DFT results

r²SCAN+rVV10 gives the RbMgP (001) surface (P4/nmm) an E_surf of 0.21 J/m².